Calculated properties

Calculations on rhombohedral In5Sb4Bi [R3m, rhombohedral] with PET-OMAD-S+D3(BJ) (machine-learned potential) yield a c44 of 17.20 GPa, a Poisson's ratio (Hill) of 0.299, a polycrystalline longitudinal sound velocity of 3.304 km/s, a polycrystalline shear wave velocity of 1.771 km/s and a Debye characteristic temperature from elastic data of 181.8 K. With LDA, we obtain for SnGeSe4 [P-3m1] (remark: doubtful: it relaxed to a cell whose proportions differ from the given one's by over 8%) a c44 of 11.63 GPa and a Poisson's ratio (Hill) of 0.358. With SevenNet-0 (machine-learned potential), we obtain for trigonal NiZnInAs [P3m1, trigonal] a c44 of 10.65 GPa, a Poisson's ratio (Hill) of 0.424, a polycrystalline longitudinal sound velocity of 3.705 km/s, a polycrystalline shear wave velocity of 1.346 km/s and a Debye characteristic temperature from elastic data of 174.0 K. With PBEsol, we obtain for trigonal Zn2HgSTe2 [P3m1, trigonal] a c44 of 16.94 GPa, a Poisson's ratio (Hill) of 0.337, a polycrystalline longitudinal sound velocity of 3.455 km/s, a polycrystalline shear wave velocity of 1.713 km/s and a Debye characteristic temperature from elastic data of 190.8 K.